Computed values

| formula | space group | case | method | remark | CBM depth below vacuum [eV] |
|---|---|---|---|---|---|
| Na4ZrCO6 | C2 | (100) surface, 14.0 Å film | HSE06@PBE | - | 1.3 |
| NiBr2 (nickel bromide) | R-3m, No. 166 | 2D sheet, 1-layer slab | LDA | - | 5.6 |
| Cd3ZnO4 | C2/m | (010) surface, 4.9 Å film | PBEsol | - | 5.0 |
| InGaSSe | - | 2D sheet | HSE06@PBE | doubtful | 3.9 |
| InGaZnO4 (indium gallium zinc oxide) | R3m, No. 160 | (11-20) facet, thickness t = 6.7 Å | PBE | - | 4.8 |
| zincblende BP(110) slab | - | thickness t = 12.8 Å | PBEsol+D3 | - | 5.2 |
| BaTe (barium telluride) | - | (110)-cut slab, approximately 10 Å thick | HSE06@PBE | - | 2.2 |
| Cd2SeTe(11-20) slab | R3m, No. 160 | thickness t = 6.7 Å | LDA | - | 4.1 |
| CdTiCl6 (cadmium titanium chloride) | C2, No. 5 | 2D sheet, layer count 2 | LAK | - | 5.8 |
| InSb | - | (110) film, about 9 Å thick | PBE | - | 3.8 |
| Ag2ClBr | R-3m | (11-20) surface, 4.1 Å film | PBE | - | 3.7 |
| Sr2MgB2S6(100) slab | C2/m, No. 12 | thickness t = 4.8 Å | HSE06@PBE | - | 2.0 |